Computed values

| Compound | Symmetry | Functional | Result | experiment |
|---|---|---|---|---|
| SiCF2 | P3m1 | r²SCAN | density 2.52 g/cc; energy above the convex hull of competing phases 750 meV per atom; E_coh per atom 4.95 eV atom⁻¹ | - |
| BaZrN2 | P4/nmm | r²SCAN | density 5.83 g/cc; energy above the convex hull of competing phases -136 meV per atom; E_coh per atom 5.86 eV atom⁻¹ | - |
| WO2Cl2 | Fmm2 | r2SCAN+D4 | density 4.55 g/cc; energy above the convex hull of competing phases -22 meV per atom | WO2Cl2 (Immm): density 4.586 g/cm³ |
| LiSc2BeC4 | Immm | r²SCAN | density 3.05 g/cc; energy above the convex hull of competing phases 214 meV per atom; E_coh per atom 5.68 eV atom⁻¹; Fermi-level density of states 0.28 per eV per atom | - |
| K2NiS2 | Immm | r2SCAN+rVV10 | density 3.01 g/cc; energy above the convex hull of competing phases -13 meV per atom; E_coh per atom 3.62 eV atom⁻¹ | - |
| ZnCN2 | R-3m | r2SCAN+rVV10 | density 4.18 g/cc; E_coh per atom 4.88 eV atom⁻¹ | - |
| Cs2YAcO4 | P3m1 | GGA-PBEsol | density 6.68 g/cc | - |
| BaIBr2 | P-1 | r2SCAN+rVV10 | density 4.30 g/cc; E_coh per atom 3.51 eV atom⁻¹ | - |
| Mn3GeS4 | I4/mmm | r2SCAN+rVV10 | density 4.32 g/cc; energy above the convex hull of competing phases 61 meV per atom; E_coh per atom 4.19 eV atom⁻¹ | - |
| LaGaWO6 | P312 | r²SCAN | density 6.81 g/cc; energy above the convex hull of competing phases 62 meV per atom; E_coh per atom 6.24 eV atom⁻¹ | - |
| NaLiAs2S4 | Pc | r²SCAN | density 2.92 g/cc; energy above the convex hull of competing phases 5 meV per atom; E_coh per atom 3.23 eV atom⁻¹ | - |
| NiAlF6 | R-3 | r2SCAN+U | density 3.80 g/cc; energy above the convex hull of competing phases 41 meV per atom | - |
| Ac2Cu | P-3m1 | GGA-PBE | density 7.97 g/cc; energy above the convex hull of competing phases 32 meV per atom; E_coh per atom 3.70 eV atom⁻¹; Fermi-level density of states 1.20 per eV per atom | - |
| SnTaN2 | P63/mmc | r²SCAN | density 9.90 g/cc; Fermi-level density of states 0.25 per eV per atom | - |
| BeSiS | Pnma | r²SCAN | density 2.32 g/cc; energy above the convex hull of competing phases 325 meV per atom; E_coh per atom 4.30 eV atom⁻¹ | - |
| LaB2N3 | Cm | r²SCAN | density 4.93 g/cc; E_coh per atom 6.60 eV atom⁻¹ | - |
| BaIrSb | P213 | r²SCAN | density 8.52 g/cc; energy above the convex hull of competing phases 55 meV per atom; E_coh per atom 4.68 eV atom⁻¹; Fermi-level density of states 0.23 per eV per atom | - |
| NaCu2NbS4 | Ama2 | r2SCAN+rVV10 | density 3.41 g/cc; energy above the convex hull of competing phases 34 meV per atom; E_coh per atom 4.42 eV atom⁻¹ | - |
| La4Ga3 | I-43d | r²SCAN | density 6.13 g/cc; energy above the convex hull of competing phases 78 meV per atom; E_coh per atom 4.00 eV atom⁻¹; Fermi-level density of states 0.86 per eV per atom | - |
| WI6 | R-3 | r2SCAN+rVV10 | density 6.18 g/cc; E_coh per atom 2.54 eV atom⁻¹ | - |
| Y2IrGe2 | C2/m | r2SCAN+rVV10 | density 8.35 g/cc; energy above the convex hull of competing phases -8 meV per atom; E_coh per atom 5.91 eV atom⁻¹; Fermi-level density of states 0.38 per eV per atom | - |
| HfS3 | P21/m | r2SCAN+D4 | density 5.52 g/cc; energy above the convex hull of competing phases -32 meV per atom | density 5.7 g/cm³ |
| BaLa7Bi8 | R-3m | r2SCAN+rVV10 | density 7.73 g/cc; energy above the convex hull of competing phases 33 meV per atom; E_coh per atom 4.51 eV atom⁻¹; Fermi-level density of states 0.33 per eV per atom | - |
| AgAlGeSe4 | I-4 | r2SCAN+rVV10 | density 5.00 g/cc; energy above the convex hull of competing phases -8 meV per atom; E_coh per atom 3.66 eV atom⁻¹ | - |
| Tl2TiO3 | Cmcm | r²SCAN | density 6.97 g/cc; energy above the convex hull of competing phases -46 meV per atom; E_coh per atom 4.97 eV atom⁻¹ | - |
| CsLuCdTe2Se | Cmcm | r2SCAN+rVV10 | density 6.20 g/cc; energy above the convex hull of competing phases 34 meV per atom; E_coh per atom 3.75 eV atom⁻¹ | - |
| MgAuCd | I4mm | GGA-PBEsol | density 10.07 g/cc; Fermi-level density of states 0.27 per eV per atom | - |
| Ba3La8CdSe16 | P-4 | r2SCAN+rVV10 | density 6.17 g/cc; energy above the convex hull of competing phases 27 meV per atom; E_coh per atom 5.27 eV atom⁻¹ | - |
| PbGe2S3 | Ama2 | vdW-DF3-opt2 | density 5.50 g/cc; energy above the convex hull of competing phases 29 meV per atom | - |
| KTlCu2O2 | Imm2 | r²SCAN | density 5.91 g/cc; energy above the convex hull of competing phases 2 meV per atom; E_coh per atom 3.58 eV atom⁻¹ | - |
| KSnC3Sb | P-3m1 | r2SCAN+rVV10 | density 4.25 g/cc; energy above the convex hull of competing phases 47 meV per atom; E_coh per atom 5.22 eV atom⁻¹; Fermi-level density of states 0.21 per eV per atom | - |
| half-Heusler ScPtSb | - | r²SCAN | density 9.38 g/cc; energy above the convex hull of competing phases -265 meV per atom; E_coh per atom 5.37 eV atom⁻¹ | - |